First-principles data

[LAK on r²SCAN geometries] amorphous-phase InGaZnO4, Ga atom (bonded to 5 O; to 4 O without the defect; 2.34 Å from the defect) at an O vacancy holding one H (charge +1; as H on metal; the missing O was bonded to 1 In, 2 Ga and 1 Zn; nearest metals Ga at 1.8 Å, Zn at 2.1 Å, In at 2.3 Å, Ga at 2.3 Å and Ga at 3.4 Å) (remark: such values missed their lab check; a learned potential made the glass): NQCC C_Q for Ga-71 = 33.4 MHz